Computed values

[r2SCAN] CaPt2AuB [P4mm, #99]: phonon-limited resistivity at 300 K along the best direction in r2SCAN = 7.42 μΩ cm, ratio of the highest to the lowest resistivity by direction in r2SCAN = 1.04, phonon-limited resistivity at 77 K by Ziman's formula in r2SCAN = 1.31 μΩ cm, rise of the phonon-limited resistivity with temperature at 300 K in r2SCAN = 0.383 % per K, Drude lifetime of the electrons at 300 K = 37.7 fs, plasma energy in r2SCAN = 4.12 eV